Compound & System & Method & Remark & Result \\
\hline
H_i defect in amorphous In-Ga-Zn oxide, cation ratio In:Ga:Zn = 2:3:1 & structure 8, 174 atoms per cell & HSE06 (relaxed in HSE06) + transition-state theory with r2SCAN prefactors & a learned potential made the glass; the activation energy is too high, to judge by measurements & lg(D / cm² s⁻¹) at 100 °C for q = +1 -19.1; lg(D / cm² s⁻¹) at 200 °C for q = +1 -15.3; lg(D / cm² s⁻¹) at 300 °C for q = +1 -12.9; lg(D / cm² s⁻¹) at 400 °C for q = +1 -11.2 \\
oxygen vacancy in amorphous In–Ga–Zn–O (In:Ga:Zn = 1:4:1) & structure 7, 174 atoms per cell & DD-PBE0 + transition-state theory with r2SCAN prefactors & a learned potential made the glass; not checked against measurements & log10 of the effective defect diffusivity in cm²/s at 100 °C, Fermi level at the conduction band minimum, including trapping at charge 0 -38.1; log10 of the effective defect diffusivity in cm²/s at 200 °C, Fermi level at the conduction band minimum, including trapping at charge 0 -30.3; log10 of the effective defect diffusivity in cm²/s at 300 °C, Fermi level at the conduction band minimum, including trapping at charge 0 -25.2; log10 of the effective defect diffusivity in cm²/s at 400 °C, Fermi level at the conduction band minimum, including trapping at charge 0 -21.6 \\
H_i defect in amorphous In-Ga-Zn oxide, cation ratio In:Ga:Zn = 2:1:1 & structure 5, 171 atoms per cell & HSE06 (relaxed in HSE06) + transition-state theory with r2SCAN prefactors & a learned potential made the glass; the activation energy is too high, to judge by measurements & lg(D / cm² s⁻¹) at 100 °C for q = +1 -22.4; lg(D / cm² s⁻¹) at 200 °C for q = +1 -17.9; lg(D / cm² s⁻¹) at 300 °C for q = +1 -15.0; lg(D / cm² s⁻¹) at 400 °C for q = +1 -12.9 \\
oxygen vacancy in amorphous In–Ga–Zn–O (In:Ga:Zn = 1:1:4) & structure 6, 156 atoms per cell & DD-PBE0 + transition-state theory with r2SCAN prefactors & a learned potential made the glass; not checked against measurements; corrected for the glass's own relaxation & lg(D / cm² s⁻¹) at 100 °C for q = +2 -25.2; lg(D / cm² s⁻¹) at 200 °C for q = +2 -20.2; lg(D / cm² s⁻¹) at 300 °C for q = +2 -17.0; lg(D / cm² s⁻¹) at 400 °C for q = +2 -14.7 \\
interstitial H in a-InGaZnO₄ at a reduced density of 4.75 g/cm³ & structure 4, 168 atoms per cell & HSE06 + transition-state theory with r2SCAN prefactors & a learned potential made the glass; the activation energy is too high, to judge by measurements & log10 of the effective defect diffusivity in cm²/s at 100 °C, Fermi level at the conduction band minimum, including trapping at charge -1 -19.9; log10 of the effective defect diffusivity in cm²/s at 200 °C, Fermi level at the conduction band minimum, including trapping at charge -1 -15.9; log10 of the effective defect diffusivity in cm²/s at 300 °C, Fermi level at the conduction band minimum, including trapping at charge -1 -13.4; log10 of the effective defect diffusivity in cm²/s at 400 °C, Fermi level at the conduction band minimum, including trapping at charge -1 -11.7 \\
O-site vacancy in 1:2 In:Zn amorphous oxide (cation atomic ratio) & structure 3, 156 atoms per cell & r2SCAN + transition-state theory & a learned potential made the glass; not checked against measurements & log10 of the effective defect diffusivity in cm²/s at 100 °C, Fermi level at the conduction band minimum, including trapping at charge 0 -19.4; log10 of the effective defect diffusivity in cm²/s at 200 °C, Fermi level at the conduction band minimum, including trapping at charge 0 -15.7; log10 of the effective defect diffusivity in cm²/s at 300 °C, Fermi level at the conduction band minimum, including trapping at charge 0 -13.2; log10 of the effective defect diffusivity in cm²/s at 400 °C, Fermi level at the conduction band minimum, including trapping at charge 0 -11.5 \\
interstitial H in amorphous Ga-Zn oxide (Ga:Zn = 1:1) & 162-atom sample no. 8 & DD-PBE0 + transition-state theory with r2SCAN prefactors & a learned potential made the glass; the activation energy is too high, to judge by measurements & lg(D / cm² s⁻¹) at 100 °C for q = +1 -16.8; lg(D / cm² s⁻¹) at 200 °C for q = +1 -13.5; lg(D / cm² s⁻¹) at 300 °C for q = +1 -11.4; lg(D / cm² s⁻¹) at 400 °C for q = +1 -9.9 \\
H_i defect in amorphous In-Ga-Zn oxide, cation ratio In:Ga:Zn = 4:2:3 & structure 3, 168 atoms per cell & HSE06 (relaxed in HSE06) + transition-state theory with r2SCAN prefactors & a learned potential made the glass; the activation energy is too high, to judge by measurements; corrected for the glass's own relaxation & lg(D / cm² s⁻¹) at 100 °C for q = +1 -18.5; lg(D / cm² s⁻¹) at 200 °C for q = +1 -14.8; lg(D / cm² s⁻¹) at 300 °C for q = +1 -12.3; lg(D / cm² s⁻¹) at 400 °C for q = +1 -10.6 \\
interstitial H in amorphous Ga-Zn oxide (Ga:Zn = 5:1) & 174-atom sample no. 7 & r2SCAN + transition-state theory & a learned potential made the glass; the activation energy is too high, to judge by measurements & log10 of the effective defect diffusivity in cm²/s at 100 °C, Fermi level at the conduction band minimum, including trapping at charge -1 -16.5; log10 of the effective defect diffusivity in cm²/s at 200 °C, Fermi level at the conduction band minimum, including trapping at charge -1 -13.3; log10 of the effective defect diffusivity in cm²/s at 300 °C, Fermi level at the conduction band minimum, including trapping at charge -1 -11.2; log10 of the effective defect diffusivity in cm²/s at 400 °C, Fermi level at the conduction band minimum, including trapping at charge -1 -9.8 \\
hydrogen interstitial defect in a-Ga-Zn-O, Ga/Zn = 2/1 & structure 5, 168 atoms per cell & DD-PBE0 + transition-state theory with r2SCAN prefactors & a learned potential made the glass; the activation energy is too high, to judge by measurements & log10 of the effective defect diffusivity in cm²/s at 100 °C, Fermi level at the conduction band minimum, including trapping at charge -1 -39.9; log10 of the effective defect diffusivity in cm²/s at 200 °C, Fermi level at the conduction band minimum, including trapping at charge -1 -31.7; log10 of the effective defect diffusivity in cm²/s at 300 °C, Fermi level at the conduction band minimum, including trapping at charge -1 -26.4; log10 of the effective defect diffusivity in cm²/s at 400 °C, Fermi level at the conduction band minimum, including trapping at charge -1 -22.6 \\
oxygen vacancy in amorphous In–Ga–Zn–O (In:Ga:Zn = 1:3:6) & structure 3, 154 atoms per cell & HSE06 + transition-state theory with r2SCAN prefactors & a learned potential made the glass; not checked against measurements & lg(D / cm² s⁻¹) at 100 °C for q = +2 -21.6; lg(D / cm² s⁻¹) at 200 °C for q = +2 -17.2; lg(D / cm² s⁻¹) at 300 °C for q = +2 -14.4; lg(D / cm² s⁻¹) at 400 °C for q = +2 -12.4 \\
hydrogen interstitial defect in a-Ga-Zn-O, Ga/Zn = 1/5 & structure 4, 150 atoms per cell & HSE06 (relaxed in HSE06) + transition-state theory with r2SCAN prefactors & a learned potential made the glass; the activation energy is too high, to judge by measurements & lg(D / cm² s⁻¹) at 100 °C for q = +1 -15.5; lg(D / cm² s⁻¹) at 200 °C for q = +1 -12.6; lg(D / cm² s⁻¹) at 300 °C for q = +1 -10.7; lg(D / cm² s⁻¹) at 400 °C for q = +1 -9.3 \\
interstitial H in amorphous In-Ga oxide (In:Ga = 1:2) & 180-atom sample no. 1 & r2SCAN + transition-state theory & a learned potential made the glass; the activation energy is too high, to judge by measurements & log10 of the effective defect diffusivity in cm²/s at 100 °C, Fermi level at the conduction band minimum, including trapping at charge -1 -20.0; log10 of the effective defect diffusivity in cm²/s at 200 °C, Fermi level at the conduction band minimum, including trapping at charge -1 -16.1; log10 of the effective defect diffusivity in cm²/s at 300 °C, Fermi level at the conduction band minimum, including trapping at charge -1 -13.5; log10 of the effective defect diffusivity in cm²/s at 400 °C, Fermi level at the conduction band minimum, including trapping at charge -1 -11.7 \\
hydrogen interstitial defect in a-In-Zn-O, In/Zn = 1/5 & structure 2, 150 atoms per cell & HISS + transition-state theory with r2SCAN prefactors & a learned potential made the glass; the activation energy is too high, to judge by measurements & lg(D / cm² s⁻¹) at 100 °C for q = +1 -19.0; lg(D / cm² s⁻¹) at 200 °C for q = +1 -15.3; lg(D / cm² s⁻¹) at 300 °C for q = +1 -12.9; lg(D / cm² s⁻¹) at 400 °C for q = +1 -11.2 \\
oxygen vacancy in amorphous In–Ga–Zn–O (In:Ga:Zn = 5:1:3) & sample mean & DD-PBE0 + transition-state theory with r2SCAN prefactors & a learned potential made the glass; not checked against measurements & lg(D / cm² s⁻¹) at 100 °C for q = +2 -20.3; lg(D / cm² s⁻¹) at 200 °C for q = +2 -16.3; lg(D / cm² s⁻¹) at 300 °C for q = +2 -13.7; lg(D / cm² s⁻¹) at 400 °C for q = +2 -11.8 \\
hydrogen interstitial defect in a-Ga-Zn-O, Ga/Zn = 1/2 & structure 5, 156 atoms per cell & r2SCAN + transition-state theory & a learned potential made the glass; the activation energy is too high, to judge by measurements & lg(D / cm² s⁻¹) at 100 °C for q = +1 -19.5; lg(D / cm² s⁻¹) at 200 °C for q = +1 -15.9; lg(D / cm² s⁻¹) at 300 °C for q = +1 -13.5; lg(D / cm² s⁻¹) at 400 °C for q = +1 -11.7 \\
interstitial H in amorphous In-Zn oxide (In:Zn = 2:1) & 168-atom sample no. 2 & r2SCAN + transition-state theory & a learned potential made the glass; the activation energy is too high, to judge by measurements & lg(D / cm² s⁻¹) at 100 °C for q = +1 -18.9; lg(D / cm² s⁻¹) at 200 °C for q = +1 -15.1; lg(D / cm² s⁻¹) at 300 °C for q = +1 -12.6; lg(D / cm² s⁻¹) at 400 °C for q = +1 -10.9 \\
O-site vacancy in 1:1 In:Zn amorphous oxide (cation atomic ratio) & structure 5, 162 atoms per cell & r2SCAN + transition-state theory & a learned potential made the glass; not checked against measurements; corrected for the glass's own relaxation & lg(D / cm² s⁻¹) at 100 °C for q = +2 -17.7; lg(D / cm² s⁻¹) at 200 °C for q = +2 -14.6; lg(D / cm² s⁻¹) at 300 °C for q = +2 -12.5; lg(D / cm² s⁻¹) at 400 °C for q = +2 -11.1 \\
an O vacancy in amorphous In-Ga oxide (In:Ga = 2:1) & 180-atom sample no. 3 & HSE06 + transition-state theory with r2SCAN prefactors & a learned potential made the glass; not checked against measurements & log10 of the effective defect diffusivity in cm²/s at 200 °C, Fermi level at the conduction band minimum, including trapping at charge 0 -13.7; log10 of the effective defect diffusivity in cm²/s at 300 °C, Fermi level at the conduction band minimum, including trapping at charge 0 -11.3; log10 of the effective defect diffusivity in cm²/s at 400 °C, Fermi level at the conduction band minimum, including trapping at charge 0 -9.6 \\
V_O defect in amorphous Ga₂O₃ & structure 3, 180 atoms per cell & HSE06 (relaxed in HSE06) + transition-state theory with r2SCAN prefactors & a learned potential made the glass; not checked against measurements & log10 of the effective defect diffusivity in cm²/s at 100 °C, Fermi level at the conduction band minimum, including trapping at charge 0 -32.2; log10 of the effective defect diffusivity in cm²/s at 200 °C, Fermi level at the conduction band minimum, including trapping at charge 0 -25.8; log10 of the effective defect diffusivity in cm²/s at 300 °C, Fermi level at the conduction band minimum, including trapping at charge 0 -21.6; log10 of the effective defect diffusivity in cm²/s at 400 °C, Fermi level at the conduction band minimum, including trapping at charge 0 -18.6 \\
H_i defect in amorphous In-Ga-Zn oxide, cation ratio In:Ga:Zn = 1:1:2 & structure 4, 162 atoms per cell & HSE06 (relaxed in HSE06) + transition-state theory with r2SCAN prefactors & a learned potential made the glass; the activation energy is too high, to judge by measurements & lg(D / cm² s⁻¹) at 100 °C for q = +1 -21.9; lg(D / cm² s⁻¹) at 200 °C for q = +1 -17.5; lg(D / cm² s⁻¹) at 300 °C for q = +1 -14.7; lg(D / cm² s⁻¹) at 400 °C for q = +1 -12.7 \\
an O vacancy in amorphous In-Ga oxide (In:Ga = 1:1) & 180-atom sample no. 6 & HSE06 + transition-state theory with r2SCAN prefactors & a learned potential made the glass; not checked against measurements & lg(D / cm² s⁻¹) at 100 °C for q = +2 -19.5; lg(D / cm² s⁻¹) at 200 °C for q = +2 -15.4; lg(D / cm² s⁻¹) at 300 °C for q = +2 -12.7; lg(D / cm² s⁻¹) at 400 °C for q = +2 -10.9 \\
interstitial H in amorphous In-Ga-Zn oxide (In:Ga:Zn = 3:2:1) & 174-atom sample no. 7 & HISS + transition-state theory with r2SCAN prefactors & a learned potential made the glass; the activation energy is too high, to judge by measurements & lg(D / cm² s⁻¹) at 100 °C for q = +1 -19.8; lg(D / cm² s⁻¹) at 200 °C for q = +1 -15.9; lg(D / cm² s⁻¹) at 300 °C for q = +1 -13.3; lg(D / cm² s⁻¹) at 400 °C for q = +1 -11.5 \\
H_i defect in amorphous In-Ga-Zn oxide, cation ratio In:Ga:Zn = 1:2:1 & structure 7, 171 atoms per cell & DD-PBE0 + transition-state theory with r2SCAN prefactors & a learned potential made the glass; the activation energy is too high, to judge by measurements & lg(D / cm² s⁻¹) at 100 °C for q = +1 -16.7; lg(D / cm² s⁻¹) at 200 °C for q = +1 -13.5; lg(D / cm² s⁻¹) at 300 °C for q = +1 -11.4; lg(D / cm² s⁻¹) at 400 °C for q = +1 -10.0 \\
interstitial H in amorphous In-Ga-Zn oxide (In:Ga:Zn = 3:1:1) & 168-atom sample no. 8 & r2SCAN + transition-state theory & a learned potential made the glass; the activation energy is too high, to judge by measurements & lg(D / cm² s⁻¹) at 100 °C for q = +1 -20.1; lg(D / cm² s⁻¹) at 200 °C for q = +1 -16.0; lg(D / cm² s⁻¹) at 300 °C for q = +1 -13.3; lg(D / cm² s⁻¹) at 400 °C for q = +1 -11.3 \\
O-site vacancy in 3:1 In:Ga amorphous oxide (cation atomic ratio) & structure 5, 180 atoms per cell & HISS + transition-state theory with r2SCAN prefactors & a learned potential made the glass; not checked against measurements; corrected for the glass's own relaxation & lg(D / cm² s⁻¹) at 100 °C for q = +2 -25.8; lg(D / cm² s⁻¹) at 200 °C for q = +2 -20.3; lg(D / cm² s⁻¹) at 300 °C for q = +2 -16.8; lg(D / cm² s⁻¹) at 400 °C for q = +2 -14.4 \\
H_i defect in amorphous In-Ga-Zn oxide, cation ratio In:Ga:Zn = 4:1:1 & structure 7, 174 atoms per cell & r2SCAN + transition-state theory & a learned potential made the glass; the activation energy is too high, to judge by measurements; corrected for the glass's own relaxation & lg(D / cm² s⁻¹) at 100 °C for q = +1 -15.5; lg(D / cm² s⁻¹) at 200 °C for q = +1 -12.6; lg(D / cm² s⁻¹) at 300 °C for q = +1 -10.8; lg(D / cm² s⁻¹) at 400 °C for q = +1 -9.5 \\
H_i defect in amorphous In-Ga-Zn oxide, cation ratio In:Ga:Zn = 10:1:1 & structure 7, 177 atoms per cell & DD-PBE0 + transition-state theory with r2SCAN prefactors & a learned potential made the glass; the activation energy is too high, to judge by measurements & lg(D / cm² s⁻¹) at 100 °C for q = +1 -18.4; lg(D / cm² s⁻¹) at 200 °C for q = +1 -14.5; lg(D / cm² s⁻¹) at 300 °C for q = +1 -12.1; lg(D / cm² s⁻¹) at 400 °C for q = +1 -10.4 \\
V_O defect in amorphous In₂O₃ & structure 3, 180 atoms per cell & DD-PBE0 + transition-state theory with r2SCAN prefactors & a learned potential made the glass; not checked against measurements & lg(D / cm² s⁻¹) at 100 °C for q = +2 -17.3; lg(D / cm² s⁻¹) at 200 °C for q = +2 -14.1; lg(D / cm² s⁻¹) at 300 °C for q = +2 -12.0; lg(D / cm² s⁻¹) at 400 °C for q = +2 -10.5 \\